Calculated properties

crystal & space group & case & theory & remark & principal ²⁹Si hyperfine value (smallest in size) [MHz] & principal ²⁹Si hyperfine value (middle in size) [MHz] & principal ²⁹Si hyperfine value (largest in size) [MHz] \\
\hline
diamond cubic Si & Fd-3m & Te on Si's site next to interstitial O, charge +1, spin 1/2, about Cs symmetry, nucleus: Si with 3 Si at 2.32 to 2.35 Å and 1 Te at 2.68 Å, with the most spin, mean of 2 alike & HSE06 hybrid DFT & probably depends on the cell's size; the isotropic part lacks core polarization & -14.6 & -14.7 & -54.8 \\